Calculated properties

At the r²SCAN level, Y3Pt2Ga9 (space group Immm, No. 71) shows an absorption cross section per particle volume (C_abs/V) for a small sphere immersed in water, 400 to 700 nm of 12 μm²/μm³ and an absorption cross section per particle volume (C_abs/V) for a small sphere immersed in water, 700 to 1350 nm of 4.3 μm²/μm³.

According to r2SCAN+rVV10, AsP (space group P2/m) has an absorption cross section per particle volume (C_abs/V) for a small sphere immersed in water, 400 to 700 nm of 6.6 μm²/μm³ and an absorption cross section per particle volume (C_abs/V) for a small sphere immersed in water, 700 to 1350 nm of 1.6 μm²/μm³.